Simulation summary

## a C dangling bond (backed by three Si, a C adatom over a second-layer C) with added Cl near the interface of SiO2 on the polar faces of 4H-SiC, 0.4 Å into the amorphous SiO2 from interface 1, the Si face, (0001), of 4H-SiC against SiO2
HISS results
remark: one site in one model; a metastable level in HSE06; a lower structure may be missing; a nearby site is lower; a lower state of another sort isn't counted; the same calculation in HSE06 missed its lab check
+1/0 CTL referenced to the 4H-SiC VBM: 0.34 eV